Calculated properties

Compound & System & Method & Remark & net per-cycle Hf growth at 100 °C [atoms/nm²] & net per-cycle Si growth at 100 °C [atoms/nm²] \\
\hline
thermal ALD of HfSi on Si-terminated HfSi(210) (axes b < c < a) from Hf(CH3O)(MeCp)2(CH3), then SiCl4, then H2 & doses: 10 Pa for 2 s then 100 Pa for 10 s then 100 Pa for 10 s, with 5 s purges & a mean-field microkinetic model on optB88-vdW//rev-vdW-DF2 (worse than guessing on published processes) & this model missed its lab check; the model has no sink for the precursor's carbon, so any that stays limits growth; some by-products' volatility is assumed; no growth of HfSi, with solid C favoured; that may be false, as this functional puts deposition too far uphill & 0.00 & 0.00 \\